First-principles data

When CSe2 (Cmce) is calculated with DFT-HSE06, the absorption edge at α = 10 μm⁻¹ is 3.094 eV, the reflectance at 589 nm is 19.29 %, the n at 589 nm is 2.566, the extinction coefficient κ (λ = 589 nm) is 0.000, the n at 193 nm is 1.620 and the extinction coefficient κ (λ = 193 nm) is 0.278.
When CsRbBa2P2 (P-4m2) is calculated with DFT-HSE06, the CBM effective mass is 0.27 mₑ.
When Sr2Au2PAs (P-6m2) (uniaxial strain ∥ [11-20]: +1.2%) is calculated with GAM, the atomic volume is 26 Å3/atom.
When Sc4RhAu2Ga (R-3m) is calculated with r2SCAN+rVV10, the atomic volume is 18 Å3/atom.
We ran mBEEF on Ca2MgO3 (P-3m1) and found that its atomic volume is 13 Å3/atom.
We ran DFT-HSE06 on Cd3Sn2S2Te3 (R3m) (on the lattice of Mg3Sn2S2Te3) and found that its computed Eg is 0.0 eV.
We ran optB88-vdW on Pb4SSe2Te (I-42m) (cell parameters taken from Hg4SSe2Te) and found that its average DOS within approximately ±0.2 eV of the Fermi level is 0.249 states/eV per atom.
When Ge6SSe3Te2 (P3m1) is calculated with DFT-HSE06, the computed Eg is 0.7 eV.
We ran vdW-DF-cx on Ge5Te7 (C2/m) (remark: doubtful) and found that its average DOS within approximately ±0.4 eV of the Fermi level is 0.554 states/eV per atom.
We ran HSE12s on La4AgZn2Al (C2) and found that its computed Eg is 0.0 eV.
When C2N4O4S3 (C2/c) is calculated with HSE06+D3, the computed smallest valence-to-conduction band gap at the same k-point is 2.812 eV.
We ran r2SCANh on K2Fe2AlGaH12 (C2) (under biaxial strain of -1.5% in the (001) plane) and found that its computed Eg is 2.9 eV.